Simulation summary

We ran rev-vdW-DF2 on a nanosheet of ordered Sn0.5Ge0.5Se (space group Pmc21, No. 26) (3 layers) (remark: doubtful) and found that its CBM depth below vacuum is 4.5 eV. When a (10-10) slab of zinc monoxide (11.4 Å film) is calculated with LDA, the CBM depth below vacuum is 5.4 eV. When it is measured, the electron affinity is 4.6 eV (single crystal, (10-10) face, sputtered and annealed, extrapolated to time zero after annealing, ARUPS). We ran HSE06@PBE on a (11-20) slab of wurtzite cadmium monosulfide (12.4 Å film) and found that its CBM depth below vacuum is 4.2 eV. In experiments on CdS (P63mc), the electron affinity is 4.5 eV (approximate value). We ran HSE06@PBE on a (11-20) slab of magnesium germanium nitride (space group P3m1, No. 156) (4.9 Å film) and found that its CBM depth below vacuum is 4.2 eV. We ran LDA on a sheet of Hf3S4Se2 (space group Cm) (1 layer) and found that its CBM depth below vacuum is 5.3 eV. When a (010) slab of TaNbAsP (space group Pc, No. 7) (9.6 Å film) is calculated with r²SCAN, the CBM depth below vacuum is 4.1 eV. We ran r2SCAN+D3(BJ) on a sheet of InGaSe2 (space group P-3m1) (3 layers) (remark: doubtful) and found that its CBM depth below vacuum is 4.5 eV. We ran HSE06@PBE on a nanosheet of ordered GeS0.5Se0.5 (space group P21/m, No. 11) (1 layer) and found that its CBM depth below vacuum is 3.1 eV. When a nanosheet of indium(II) sulfide (space group P63/mmc, No. 194) (1 layer) is calculated with PBE+D3(BJ), the CBM depth below vacuum is 4.5 eV. We ran optB86b-vdW on a nanosheet of ordered SnS1.5Se0.5 (space group Cm, No. 8) (4 layers) (remark: doubtful) and found that its CBM depth below vacuum is 5.3 eV. When a sheet of InGaS2 (space group P3m1) (4 layers) is calculated with r²SCAN (remark: doubtful), the CBM depth below vacuum is 5.3 eV. When the (11-20) surface of ScGaN2 (space group P3m1) (8.4 Å film) is calculated with LAK, the CBM depth below vacuum is 2.4 eV. We ran HSE06 on a nanosheet of ordered Hf0.5Zr0.5Se2 (space group C2/m, No. 12) (4 layers) and found that its CBM depth below vacuum is 5.0 eV. When a (11-20) slab of InAlAsSb (space group P3m1, No. 156) (4.3 Å film) is calculated with PBE, the CBM depth below vacuum is 3.5 eV. When a (11-20) slab of 4H-zinc monosulfide (5.7 Å film) is calculated with LDA, the CBM depth below vacuum is 3.6 eV. Measurements on ZnS (phase not stated) find an electron affinity of 4 eV. We ran HSEsol on the (11-20) surface of ZnSiN2 (space group P3m1) (9.1 Å film) and found that its CBM depth below vacuum is 3.6 eV. We ran PBE on the (100) surface of Ga2AlAs3 (space group Imm2) (10.2 Å film) and found that its CBM depth below vacuum is 4.2 eV. We ran LDA on a (0001) slab of alpha-quartz germanium(IV) oxide (5.7 Å film) and found that its CBM depth below vacuum is 6.4 eV. When a nanosheet of SrBiS2F is calculated with SCAN, the CBM depth below vacuum is 4.4 eV. We ran HSE06@PBE on a (11-20) slab of anti-CdCl2-type dicesium oxide (6.2 Å film) and found that its CBM depth below vacuum is 1.4 eV. Experimentally, Cs2O (R-3m) has an electron affinity of 0.6 eV. When the (010) surface of monoclinic ZrO2 (space group P21/c) (10.5 Å film) is calculated with HSE06@PBE, the CBM depth below vacuum is 1.3 eV. Experiment gives ZrO2 (phase not stated) an electron affinity of 2.07 eV. When a nanosheet of 3R-moly disulfide (space group R3m, No. 160) (1 layer) is calculated with HSE06@PBE, the CBM depth below vacuum is 3.7 eV. Measurements on MoS2 (P63/mmc) find an electron affinity of 4 eV. We ran LDA on a nanosheet of indium(II) telluride (space group P-6m2, No. 187) (3 layers) and found that its CBM depth below vacuum is 4.4 eV. We ran HSE06@PBE on a sheet of WMo2S6 (space group Cm) (1 layer) and found that its CBM depth below vacuum is 3.7 eV. When a nanosheet of brucite MgH2O2 (space group P-3m1, No. 164) (3 layers) is calculated with rev-vdW-DF2, the CBM depth below vacuum is 1.5 eV. When a (100) slab of ordered In0.8Al0.2P (space group I-4, No. 82) (18.5 Å film) is calculated with PBE, the CBM depth below vacuum is 3.4 eV. When the (001) surface of BaMoS4 (space group I41/a) (16.2 Å film) is calculated with HSE06@PBE, the CBM depth below vacuum is 4.2 eV. We ran PW91 on a nanosheet of chromic bromide and found that its CBM depth below vacuum is 4.9 eV. We ran PW91 on a (11-20) slab of ScInAlN3 (space group P3m1, No. 156) (7.9 Å film) and found that its CBM depth below vacuum is 3.6 eV. We ran r2SCAN+D3(BJ) on the (010) surface of orthorhombic CaCl2 (space group Pnnm) (6.5 Å film) and found that its CBM depth below vacuum is 2.1 eV. We ran PW91 on a sheet of AgBP2S6 (space group C2) (3 layers) and found that its CBM depth below vacuum is 4.5 eV. We ran LDA on a (11-20) slab of In2GaP2As (space group P3m1, No. 156) (8.2 Å film) and found that its CBM depth below vacuum is 4.1 eV.